Calculated properties

According to HSE06 hybrid DFT, an Au_Cu center in Ir₄CuAl₅ (No. 123) (substitution level 1/4) has a density of states within about 0.4 eV of the Fermi energy of 0.168 states/eV per atom.
According to DFT (PBEsol), Hf₂CN (No. 129) has a ΔEf of -1.5 eV/atom.
According to r2SCAN meta-GGA, a P_N center in MgGa₂GeN₄ (No. 121) (substitution level 1/20) (remark: doubtful: the cell may not be fully relaxed) has an a-axis lattice constant of 4.624 angstrom, a unit-cell edge length c of 8.906 angstrom, a ⟨d⟩ from the doped site to its 4 NNs of 2.248 angstrom and a volumetric strain based on volume per atom of 3.240 %.
According to DFT (PBEsol), a (112̄0)-oriented surface of Ti₃CrN₄ (No. 166) (d_slab = 5.9 Å) (remark: doubtful) has a γ_surf of 2.8 J/m2.
According to rev-vdW-DF2, a (0001)-oriented film of Pt₃Ag₂ (roughly 12 Å in thickness, outermost Pt sites occupied by Ni) has a magnetization M of 0.2 μB per atom.
At the HSE06 hybrid DFT level, a Cd_Pt center in L12-ordered CoPt₃ (substitution level 1/24) (remark: doubtful: it includes the strain energy of another functional's geometry) shows a ΔE_sub of 0.1 eV.
According to r2SCAN meta-GGA, an As_Se center in Sc₂SSe₂ (No. 71) (4.17% As doping) has an a-axis lattice constant of 3.723 angstrom, a b lattice parameter of 5.396 angstrom, a unit-cell edge length c of 11.54 angstrom and a volumetric strain based on volume per atom of -0.082 %.
According to PBEsol+DMFT, V2W4CN5 (P3m1) has a max. long-lived d moment (PM state) of 0.078 Bohr magnetons and a max. d-shell μ_inst of 1.716 Bohr magnetons.
According to DFT (PBEsol), Fe₇Pt₆ (No. 166) has a magnetization M of 1.6 μB per atom.
At the PET-MAD-S 1.6 (machine-learned potential) level, NbMoW12Al2 (C2/m) shows a VRH shear modulus G of 105.7 GPa, a Hill Young's modulus EH of 273.7 GPa, a maximum zone-centre vibrational frequency of the computational cell of 296.2 cm^-1, an excess enthalpy over a mechanical mixture of R3̄m MoW₆Al and R3̄m NbW₆Al of 0.307 meV per atom, a νH of 0.295 and a longitudinal sound velocity vl (polycrystalline) of 4.765 km/s.
According to r²SCAN+SOC, a (110)-oriented surface of platinum (Pt) (No. 139) (d_slab = 7.1 Å) has a density of states within about 0.2 eV of the Fermi energy of 1.529 states/eV per atom.
At the DFT (PBEsol) level, CdAt₂ (No. 164) (remark: doubtful) shows an electron effective mass m* of 0.86 m₀.
At the DFT-LDA level, Ge₂Bi₃SbTe₈ (No. 8) (remark: doubtful) shows an electron effective mass m* of 0.17 m₀.
According to r2SCAN meta-GGA, the (001) surface of BaAuGe2 (Cmcm) (8.9 Å film) has a workfunction of 3.4 eV.
At the HSE06 hybrid DFT level, a (100)-oriented surface of Ca₂Ir₂In (No. 127) (d_slab = 10.3 Å) shows a workfunction of 2.9 eV.
At the HSE06 hybrid DFT level, Mg₂CoCu₃O₆ (No. 6) (remark: doubtful: it includes the strain energy of another functional's geometry) shows a ΔEf of -1.5 eV/atom.